Simulation summary

Within BLYP, a (001)-oriented V3Cu2 surface in I4/mmm (6.9 Å film) is found to have a density of electronic states g(E) within roughly 0.2 eV on either side of the Fermi level of 1.319 states/eV per atom. ScRh4Ga3 in R-3m was studied in r²SCAN, where its density of electronic states g(E) within roughly 0.2 eV on either side of the Fermi level equals 0.280 states/eV per atom. Within r²SCAN, a (001)-oriented ScIrGa surface in Pnma (15.0 Å film) is found to have a density of electronic states g(E) within roughly 0.2 eV on either side of the Fermi level of 0.553 states/eV per atom. A (101)-oriented slab of Pt4Ag (about 10 Å thick ({531} on the underlying cubic axes), with Rh for the outermost Pt) was studied in GGA-PBEsol, where its density of electronic states g(E) within roughly 0.2 eV on either side of the Fermi level equals 1.648 states/eV per atom and its DOS spin polarization near EF equals -0.23 %. Within LDA, the (10-11) surface of Ni2AuIn4 in R-3m (7.2 Å film) is found to have a density of electronic states g(E) within roughly 0.2 eV on either side of the Fermi level of 0.588 states/eV per atom. Within GGA-PBEsol, a (101)-oriented Ca5Pd4Ag surface in P4/mmm (3.4 Å film) (remark: doubtful) is found to have a density of electronic states g(E) within roughly 0.2 eV on either side of the Fermi level of 0.520 states/eV per atom. Within r²SCAN, a (101)-oriented ThFe2Ge2 surface in I4/mmm (11.3 Å film) is found to have a density of electronic states g(E) within roughly 0.2 eV on either side of the Fermi level of 0.529 states/eV per atom, a DOS spin polarization near EF of -28.01 % and a maximum site-projected spin moment of 2.616 μB. a (001)-oriented CuSn2 surface in Pnma (17.6 Å film) was studied in HISS+SOC, where its density of electronic states g(E) within roughly 0.2 eV on either side of the Fermi level equals 0.322 states/eV per atom.